| Compound | Symmetry | System | Theory | Frequency ω at which the normalized cumulative κ_L reaches 50% [1/cm] | Frequency ω at which the normalized cumulative κ_L reaches 90% [1/cm] |
|---|---|---|---|---|---|
| Cu2MgSiTeSe3 | Cm | at 300 K | r2SCAN meta-GGA | 29 | 73 |